1. ordered In0.5Ga0.5Se (space group R3m, No. 160), 2D slab, 1 layer thick: r2SCAN+D3(BJ) (remark: doubtful) electron affinity χ 4.0 eV
2. BaAg2SnS4 (space group I222, No. 23), (010) surface plane, 7.1 Å slab: LDA electron affinity χ 4.3 eV
3. Zn5S3Se2 (space group R3m), (11-20) surface, 5.8 Å film: PBEsol electron affinity χ 3.6 eV
4. ordered HfS1.5Se0.5 (space group Cm, No. 8), 2D slab, 1 layer thick: LDA (remark: doubtful) electron affinity χ 5.4 eV
5. SrAl2Si2 (space group P-3m1), (11-20) surface, 8.4 Å film: r2SCAN electron affinity χ 3.1 eV
6. In3Se2S (space group Cm), sheet, 1 layer: PBEsol+D3 electron affinity χ 4.2 eV
7. PbSnSe2 (space group R-3m, No. 166), (11-20) surface plane, 8.5 Å slab: revTPSS electron affinity χ 3.7 eV
8. ordered In0.5Al0.5N (space group I-42d, No. 122), (110) surface plane, 8.3 Å slab: PW91 electron affinity χ 4.3 eV
9. ordered Ga0.5Al0.5As0.5Sb0.5 (space group P3m1, No. 156), (11-20) surface plane, 4.2 Å slab: PBE electron affinity χ 3.7 eV
10. HfO2 (space group Pca21), (100) surface, 5.2 Å film: HSE06@PBE electron affinity χ 2.7 eV [experiment: HfO2 (phase not stated): electron affinity 2.5 eV]
11. AgHF2 (space group R-3m), (11-20) surface, 3.7 Å film: PBEsol electron affinity χ 3.9 eV
12. ordered In0.2Ga0.4Al0.4Sb (space group R3m, No. 160), (11-20) surface plane, 8.8 Å slab: r2SCAN electron affinity χ 3.9 eV
13. VSnS4 (space group C2/m), sheet, 2 layers: r2SCAN+D3(BJ) electron affinity χ 6.3 eV
14. Ga3PAsSb (space group P3m1, No. 156), (11-20) surface plane, 8.1 Å slab: LDA electron affinity χ 4.3 eV
15. rock-salt GaN (space group Fm-3m, No. 225), (001) surface plane, 12.8 Å slab: revPBE+D3(BJ) electron affinity χ 4.4 eV [experiment: GaN (wurtzite, P63mc): electron affinity 4.1 eV (298 K)]
16. Cs2PtI6 (space group Fm-3m), (111) surface, 6.5 Å film: HSE06@PBE electron affinity χ 4.3 eV
17. InGaO3 (space group R-3, No. 148), (0001) surface plane, 14.0 Å slab: PBE+D3 electron affinity χ 4.0 eV
18. SnSSe (space group Cm, No. 8), 2D slab, 1 layer thick: vdW-DF (remark: doubtful) electron affinity χ 5.2 eV
19. ScBiSb2Te6, 2D slab: PBEsol (remark: doubtful) electron affinity χ 4.0 eV
20. ordered Ga0.5Al0.5Sb (space group R3m, No. 160), (11-20) surface plane, 8.7 Å slab: PBE+D3(BJ) electron affinity χ 4.0 eV
21. ordered In0.5Ga0.5N (space group Cm, No. 8), (010) surface plane, 5.0 Å slab: RPBE electron affinity χ 4.5 eV
22. MoCrO5S (space group Pm), sheet, 1 layer: HSEsol (remark: doubtful) electron affinity χ 6.4 eV
23. SnPS3, sheet: HSE06@PBE electron affinity χ 3.9 eV
24. wurtzite InAs (space group P63mc, No. 186), (11-20) surface plane, 4.4 Å slab: LDA electron affinity χ 3.7 eV [experiment: InAs (cubic, F-43m): electron affinity 4.9 eV]